First-principles data

VTi$_{4}$ZrN$_{6}$ (space group P1), neutral $\mathrm{v_{N}}$ center (next to 5 Ti and 1 V), 36 atoms per supercell, pure elements as reference by PET-OMat-S (machine-learned potential) -> energy of formation 2.5 eV
MgAg3Ga3 (space group R-3), neutral Mg vacancy, 28-atom cell, from the pure elements by DFT-r2SCAN -> energy of formation 0.8 eV
In$_{2}$PdHf$_{6}$ (space group P-62m), neutral $\mathrm{Hf_{In}}$ center, 27 atoms per supercell, pure elements as reference by DFT-PBEsol -> energy of formation 0.6 eV
InTiHf$_{2}$C (space group P4/mmm), neutral $\mathrm{V_{C}}$ center, 30 atoms per supercell, pure elements as reference by DFT-PBEsol -> energy of formation 2.3 eV
NiRhLa$_{2}$B$_{2}$N$_{2}$ (space group P-4m2), neutral $\mathrm{V_{Ni}}$ center, 32 atoms per supercell, pure elements as reference by r2SCAN+rVV10 -> energy of formation 2.1 eV
CdZnO2 (space group R3m), neutral Zn vacancy (site 2 of 2), 32-atom cell, from the pure elements by r2SCAN+rVV10 -> energy of formation 5.9 eV
AlGa$_{2}$ (space group P4/mmm), neutral $\mathrm{Ga_{Al}}$ center, in the gallium-rich limit, using a cell of 54 atoms by DFT (LDA) (remark: doubtful: it includes the strain energy of another functional's geometry) -> energy of formation 0.3 eV
Ca2Ga7Ge (space group P-4m2), neutral Ga vacancy (site 2 of 5), 30-atom cell, from the pure elements by DFT-HSE06 (remark: doubtful: it includes the strain energy of another functional's geometry) -> energy of formation 0.5 eV
NbTaCN (space group P3m1), neutral $\mathrm{V_{Nb}}$ center (site 3 of 3), 48 atoms per supercell, pure elements as reference by rev-vdW-DF2 (remark: doubtful: it includes the strain energy of another functional's geometry) -> energy of formation 4.1 eV
Y4Au3Zn (space group P4/mmm), neutral Au-on-Zn antisite, 32-atom cell, from the pure elements by DFT-HSE06 (remark: doubtful: it includes the strain energy of another functional's geometry) -> energy of formation -0.9 eV
Ta2Nb6AsP7 (space group Amm2), neutral Nb vacancy (site 4 of 4), 32-atom cell, from the pure elements by DFT-HSE06 (remark: doubtful: it includes the strain energy of another functional's geometry) -> energy of formation 4.8 eV
GaIn$_{4}$Te$_{4}$Se (space group Imm2), neutral $\mathrm{In_{Te}}$ center (site 2 of 4), 30 atoms per supercell, pure elements as reference by mBEEF (remark: doubtful: it includes the strain energy of another functional's geometry) -> energy of formation 0.4 eV
Al$_{8}$Cu$_{4}$Zr (space group Immm), neutral $\mathrm{V_{Al}}$ center (14-fold site), 26 atoms per supercell, pure elements as reference by PET-OMAD-S (machine-learned potential) -> energy of formation 0.8 eV
Ga4N3P (space group R3m), neutral Ga vacancy (site 2 of 4), 32-atom cell, from the pure elements by rev-vdW-DF2 (remark: doubtful: it includes the strain energy of another functional's geometry) -> energy of formation 4.5 eV
AgEuP (space group P6$_{3}$/mmc), neutral $\mathrm{V_{Eu}}$ center, 24 atoms per supercell, pure elements as reference by SevenNet-0 (machine-learned potential) -> energy of formation 2.8 eV
Ir$_{2}$Ba (space group P4$_{3}$32), neutral $\mathrm{O_{i}}$ center, in the iridium-rich limit, using a cell of 24 atoms by DFT-HSE06 (remark: doubtful: it includes the strain energy of another functional's geometry) -> energy of formation -1.5 eV